Calculated properties

Task: estimate the r²SCAN on HSE06 geometries result for a substitutional carbon impurity at the oxygen site (CO) in monoclinic HfO₂ (#14) (charge +3, spin 1/2, on the O site with 3 Hf at a mean 2.08 Å, about C1 symmetry, nucleus: C with 2 O at 1.38 to 1.40 Å and 3 Hf at 2.31 to 2.63 Å, part of the defect and with the most spin).
Answer: net spin on the atom (in its Voronoi cell) 0.542 electrons

Q: What does DD-PBE0 on HSE06 geometries give for Pt on Si's site in diamond cubic Si (Fd-3m) (charge +1, spin 1/2, about C3v symmetry, nucleus: Si with 4 Si at 2.35 to 2.36 Å, 5.88 Å from the atom with the most spin, mean of 3 alike)?
A: The net spin on the atom (in its Voronoi cell) is 0.010 electrons.

Q: What does PBEsol on HSE06 geometries give for iron in an interstitial position (Feᵢ) in quartz (SiO₂) (#154) (charge +1, spin 3/2, about C2 symmetry, nucleus: Si with 4 O at 1.59 to 1.65 Å, 2.73 Å from the atom with the most spin)?
A: The net spin on the atom (in its Voronoi cell) is -0.001 electrons.

Task: estimate the r²SCAN on HSE06 geometries result for oxygen in an interstitial position complexed with oxygen in an interstitial position (Oᵢ–Oᵢ) in beta-Si₃N₄ (#176) (charge -1, spin 1/2, about C1 symmetry, nucleus: Si with 1 O at 1.59 Å and 3 N at 1.69 to 1.71 Å, 1.71 Å from the atom with the most spin).
Answer: net spin on the atom (in its Voronoi cell) -0.003 electrons